Calculated properties

r2SCAN meta-GGA run on Ir3Sr5O12 (P-62m, #189), iridium-site molybdenum (Mo(Ir)), 1 out of 6 (remark: doubtful: the cells may be in different spin or electronic states, so their differences needn't come from the stated change) finished: substitution energy = -5.12 eV
PET-OMAD-S (machine-learned potential) run on ZnLa2N2 (I4/mmm, #139), zinc-site aluminum (Al(Zn)), 1 out of 5 finished: substitution energy = -0.72 eV
DFT (PBEsol) run on Rb3K2CuSb2 (R-3m), Ra substituting for Rb (next to 3 Cu, 4 K, 4 Rb and 3 Sb), 1 in 12 (remark: doubtful) finished: substitution energy = 0.37 eV
r²SCAN+rVV10 run on CrIr (P-6m2), Rh substituting for Ir, 1 in 18 finished: substitution energy = 0.25 eV